Calculated properties

crystal & case & functional & remark & result \\
\hline
polar orthorhombic (Pca21) HfO2 with Nd on 6.25% of the cation sites and compensating vacancies on 1.56% of the O sites & (111) film at -2% biaxial strain, one quasi-random Hf30Nd2O63 cell, lowest unconstrained path found for polarization reversal in 32 formula units & HSE06 on r²SCAN+rVV10 geometries & 4f levels left out & computed band gap (at the transition state) 5.0 eV \\
tetragonal (P42/nmc) HfO2 with Sc on 6.25% of the cation sites and Mo on 3.12% of the cation sites & stress-free, one quasi-random Hf29Sc2MoO64 cell & HSE06 on r²SCAN+rVV10 geometries & not checked against measurements & computed band gap (counting any defect levels) 3.6 eV \\
Hf$_{0.5}$Zr$_{0.5}$O$_2$ (polar orthorhombic Pca2₁) doped with Mg on 6.25% of the cation sublattice and charge-balanced by vacancies on 3.12% of O sites & (001) layer, 0% biaxial strain, one quasi-random Hf$_{15}$Zr$_{15}$Mg$_2$O$_{62}$ structure, lowest polarization-inversion path found with no constraint on the path, 32 formula units & HSE06 on r²SCAN+rVV10 geometries & - & computed band gap (at the transition state) 5.7 eV \\
bilayer of H-MoSeTe (Se-Mo-Te from the bottom) on H-MoSeTe (Te-Mo-Se from the bottom) in AbA CbC stacking & stacking order: bottom → top, anions: uppercase & r²SCAN+rVV10 & not checked against measurements & computed band gap 0.8 eV \\
HfO$_2$ (polar orthorhombic Pca2₁) doped with Gd on 6.25% of the cation sublattice and charge-balanced by vacancies on 1.56% of O sites & on a (001) polar-phase template at -3% epitaxial strain, in its own energetically favored orientation, one Hf$_{30}$Gd$_2$O$_{63}$ quasirandom configuration & r²SCAN+rVV10 & not checked against measurements; 4f levels left out & computed band gap (counting any defect levels) 3.9 eV \\
layered hexagonal (held flat) GaN with Lu on 33.3% of the cation sites & clamped to the wurtzite phase's (0001) plane at -3% biaxial strain, one quasi-random Ga32Lu16N48 cell & HSE06 on r²SCAN+rVV10 geometries & this method missed its lab check & computed band gap (counting any defect levels) 2.3 eV \\
an α-In2Se3-type monolayer of GaInSSe2 (Se-Ga-S-In-Se from the bottom) & the polar form is the one with its fourfold metal below, in the reversed form with its fourfold metal above, on the polar form's lattice & HSE06 on r²SCAN+rVV10 geometries & not checked against measurements & computed band gap 2.3 eV \\
ZrO$_2$ (polar orthorhombic Pca2₁) doped with Mg on 6.25% of the cation sublattice and charge-balanced by vacancies on 3.12% of O sites & on a (001) polar-phase template at +2% epitaxial strain, in its own energetically favored orientation, one Zr$_{30}$Mg$_2$O$_{62}$ quasirandom configuration & HSE06 on r²SCAN+rVV10 geometries & not checked against measurements & computed band gap (counting any defect levels) 5.2 eV \\
a CuInP2S6-type monolayer of CuYP2Se6 & relaxed from a polar start, dipole pointing up & HSE06 on r²SCAN+rVV10 geometries & not checked against measurements; another form is lower than the polar one & computed band gap 2.4 eV \\
2L MoSSe (SMoSe–SeMoS, AbA BcB stacking) & under a normal load of 8 GPa, stacking sequence read from the bottom, uppercase = anion & LDA & not checked against measurements & computed band gap 0.8 eV \\
antiparallel-stacked heterobilayer of CdCl$_2$ atop GaSe with the stacking sequence AbbA BaC & registry given bottom first, anions in caps, strained to a shared lattice constant a & HSE06 on r²SCAN+rVV10 geometries & not checked against measurements & computed band gap 2.7 eV \\
perovskite SrTiO3 with 4 Bi for Sr and 4 Sc for Ti in 8 formula units & one quasi-random cell, stress-free, space group Cc & DD-PBE0 on r²SCAN+rVV10 geometries & not checked against measurements & computed band gap 4.4 eV \\
monoclinic (P21/c) Hf0.5Zr0.5O2 with Ga on 3.12% of the cation sites and P on 3.12% of the cation sites & stress-free, one quasi-random Hf15Zr15GaPO64 cell & HSE06 on r²SCAN+rVV10 geometries & not checked against measurements & computed band gap (counting any defect levels) 5.4 eV \\
HfO$_2$ (polar orthorhombic Pca2₁) doped with Sc on 12.5% of the cation sublattice and charge-balanced by vacancies on 3.12% of O sites & biaxially strained (+2%) (111) film, single Hf$_{28}$Sc$_4$O$_{62}$ SQS, coherent polarization reversal by exchange of the polar and nonpolar spacer layers & HSE06 on r²SCAN+rVV10 geometries & - & computed band gap (at the transition state) 5.5 eV \\
antipolar orthorhombic (Pbca) Hf0.5Zr0.5O2 with Y on 12.5% of the cation sites and compensating vacancies on 3.12% of the O sites & clamped to the polar phase's (001) plane at +2% biaxial strain, in its own lowest orientation, one quasi-random Hf14Zr14Y4O62 cell & HSE06 on r²SCAN+rVV10 geometries & not checked against measurements & computed band gap (counting any defect levels) 5.4 eV \\
antipolar orthorhombic (Pbca) ZrO2 with N on 1.56% of the anion sites and Cl on 1.56% of the anion sites & unstrained Zr$_{32}$O$_{62}$NCl supercell & HSE06 on r²SCAN+rVV10 geometries & not checked against measurements & computed band gap (counting any defect levels) 5.0 eV \\
Hf$_{0.25}$Zr$_{0.75}$O$_2$ (polar orthorhombic Pca2₁) doped with Ca on 6.25% of the cation sublattice and charge-balanced by vacancies on 3.12% of O sites & zero stress, one Zr$_{23}$Hf$_7$Ca$_2$O$_{62}$ special quasirandom structure (SQS) & HSE06 & not checked against measurements & computed band gap (counting any defect levels) 5.1 eV \\
polar orthorhombic (Pca21) HfO2 with uncompensated vacancies on 3.12% of the O sites & (001) film at -2% biaxial strain, Hf32O62 cell, uniform polarization reversal with the polar and spacer layers swapping roles & HSE06 on r²SCAN+rVV10 geometries & - & computed band gap (at the transition state) 2.3 eV \\
ZrO$_2$ (polar orthorhombic Pca2₁) doped with Y on 12.5% of the cation sublattice and charge-balanced by vacancies on 3.12% of O sites & (001) layer, +2% biaxial strain, one quasi-random Zr$_{28}$Y$_4$O$_{62}$ structure, lowest polarization-inversion path found with no constraint on the path, 32 formula units & HSE06 on r²SCAN+rVV10 geometries & a more distorted form of the stress-free polar phase is lower & computed band gap (at the transition state) 4.9 eV \\
Hf$_{0.25}$Zr$_{0.75}$O$_2$ (polar orthorhombic Pca2₁) doped with La on 6.25% of the cation sublattice and charge-balanced by vacancies on 1.56% of O sites & unstressed, one Zr$_{23}$Hf$_7$La$_2$O$_{63}$ SQS, uniform polarization inversion, SA-type oxygen displacement across the cation planes, Pbcm structure on the path & HSE06 on r²SCAN+rVV10 geometries & - & computed band gap (at the transition state) 5.0 eV \\
rock salt AlN with As on 2.08% of the anion sites & unstrained Al$_{48}$N$_{47}$As supercell & HSE06 on r²SCAN+rVV10 geometries & this method missed its lab check & computed band gap (counting any defect levels) 5.0 eV \\
layered hexagonal ZnO co-doped with 16.7 cat% Na and 16.7 cat% Y, held flat & zero stress, one Zn$_{32}$Na$_8$Y$_8$O$_{48}$ special quasirandom structure (SQS) & PBEsol & the same calculation in HSE06 missed its lab check & computed band gap (counting any defect levels) 1.3 eV \\
layered hexagonal GaN co-doped with 25 cat% Mg and 8.33 cat% W, held flat & zero stress, one Ga$_{32}$Mg$_{12}$W$_4$N$_{48}$ special quasirandom structure (SQS) & r²SCAN & the same calculation in HSE06 missed its lab check & computed band gap (counting any defect levels) 0.3 eV \\
bilayer ZnBr$_2$ of CdI$_2$ type with parallel layers in AbC/AbC stacking & stacking order: bottom → top, anions: uppercase & HSE06 on r²SCAN+rVV10 geometries & not checked against measurements & computed band gap 4.7 eV \\
Li-Ta codoped zincblende AlN with 8.33% and 8.33% of the cations replaced, respectively & zero stress, one Al$_{40}$Li$_4$Ta$_4$N$_{48}$ special quasirandom structure (SQS) & r²SCAN & the same calculation in HSE06 missed its lab check & computed band gap (counting any defect levels) 0.9 eV \\
wurtzite AlN with Mg on 37.5% of the cation sites and Mo on 12.5% of the cation sites & stress-free, one quasi-random Al24Mg18Mo6N48 cell, lowest unconstrained path found for polarization reversal in 48 formula units & HSE06 on r²SCAN+rVV10 geometries & an electronic state is unsure; a structure has almost no gap, so the k-mesh may be too coarse; the saddle is unconfirmed; a structure wasn't relaxed in its final electronic state & computed band gap (at the transition state) 0.5 eV \\
wurtzite-type GaN with iron substituted on 8.33% of the cation sites & 0 GPa, one Ga$_{44}$Fe$_4$N$_{48}$ quasirandom supercell, spatially uniform +P to −P switching through P6_3/mmc & HSE06 on r²SCAN+rVV10 geometries & an electronic state is unsure & computed band gap (at the transition state) 2.3 eV \\
bilayer of MoSiGeN4 (N-Si-N-Mo-N-Ge-N from the bottom) on WSi2N4 in AbBcBbA BcCaCcB stacking & registry given bottom first, anions in caps, strained to a shared lattice constant a & HSE06 on r²SCAN+rVV10 geometries & not checked against measurements & computed band gap 1.7 eV \\
wz-Al$_{0.75}$Sc$_{0.25}$N:Mg,Hf with 8.33% Mg and 8.33% Hf as percentages of all cation sites & zero stress, one Al$_{28}$Sc$_{12}$Hf$_4$Mg$_4$N$_{48}$ special quasirandom structure (SQS) & HSE06 on r²SCAN+rVV10 geometries & this method missed its lab check & computed band gap (counting any defect levels) 3.6 eV \\
Ga/V co-doped tetragonal ZrO$_2$ (P42/nmc) with 9.38% Ga and 9.38% V on the cation sites & zero stress, one Zr$_{26}$Ga$_3$V$_3$O$_{64}$ special quasirandom structure (SQS) & HSE06 & not checked against measurements; the tetragonal cell is distorted, and is tetragonal only on average & computed band gap (counting any defect levels) 3.9 eV \\
layered hexagonal AlN co-doped with 8.33 cat% Mg and 8.33 cat% Hf, held flat & epitaxial constraint: wurtzite-phase (0001), biaxial strain -1%, single quasirandom configuration, Al$_{40}$Mg$_4$Hf$_4$N$_{48}$ & LDA & the same calculation in HSE06 missed its lab check & computed band gap (counting any defect levels) 1.8 eV \\
antipolar orthorhombic (Pbca) ZrO$_2$ doped with 12.5 cat.% Gd, charge-compensated by oxygen vacancies on 3.12% of the O sites & on a (001) polar-phase template at +2% epitaxial strain, in its own energetically favored orientation, one Zr$_{28}$Gd$_4$O$_{62}$ quasirandom configuration & r²SCAN & not checked against measurements; 4f levels left out & computed band gap (counting any defect levels) 4.2 eV \\